First-principles data

Within revPBE, Ruddlesden-Popper Sr3Mn2O7 is found to have a maximum spin magnetic moment on a single atom of 2.722 μ_B.
Within PBEsol, L12 Ni3Ge (Pm-3m) (at 6 GPa) is found to have a cell volume per atom of 10.7 Å3/atom.
Within MACE-MPA-0 (machine-learned potential), Ba1 Ca1 Nb2 O6 (#99) is found to have an arithmetic mean of the Voigt and Reuss shear moduli of 64.22 GPa, a Young's modulus E in the Hill approximation of 168.2 GPa, a C11 of 237.2 GPa, a C12 of 130.3 GPa, a C13 of 73.86 GPa and a C33 of 291.4 GPa.
Within PBEsol, MgF2 (Pa-3) is found to have an electron band mass of 0.50 mₑ.
ScInAl2N4 (P-42m) was studied in r2SCANh, where its calculated Eg^dir equals 3.783 eV.
Ge2 S1 Te1 (#8) ((100) biaxial strain, ε∥ = -2.25%, ε⊥ = 0) was studied in MACE-MPA-0 (machine-learned potential), where its ΔE vs. the undeformed cell equals 7.992 meV per atom and its mean in-plane stress σ∥ (positive = tensile) equals -2.393 GPa.
Within PBE, Hf2CSn MAX phase (#194) is found to have a formation energy of -0.80 eV atom⁻¹.
Within r²SCAN, Br3 Cd1 Cs1 (#194) (remark: doubtful) is found to have a directionally averaged hole effective mass (harmonic mean) of 1.068 mₑ.